Simulation summary

crystal & space group & system & functional & remark & result \\
\hline
h-BN & P63/mmc & Be on B's site next to Si on B's site, at the measured lattice, charge 0, atom: Be with 3 N at 1.54 to 1.56 Å, part of the defect & r2SCAN ΔSCF & such values missed their lab check, which had only other elements & Be 1s core-level binding energy shift relative to substitutional Be on the B site in charge state -1 1.20 eV \\
beta-Ga2O3 & - & nearest-neighbor Be(Ga)–Cl(O) pair, charge 0, on the Ga site with 4 O at 1.84 to 1.87 Å and the O site with 3 Ga at 1.84 to 1.94 Å, atom: Be with 3 O at 1.59 to 1.63 Å and 1 Cl at 2.21 Å, part of the defect & HSE06 ΔSCF on r2SCAN geometries & such values missed their lab check, which had only other elements & Be 1s core-level binding energy shift relative to substitutional Be on the Ga site in charge state -1 0.57 eV \\